Computed values

Rb$_{2}$NaCaF$_{6}$ (Fm-3m, cubic), at 3 GPa; HSE06; average volume per atom: 16.6 Å³ per atom
Hg$_{3}$NI$_{3}$ (Pm, monoclinic); HSE06; average volume per atom: 32.0 Å³ per atom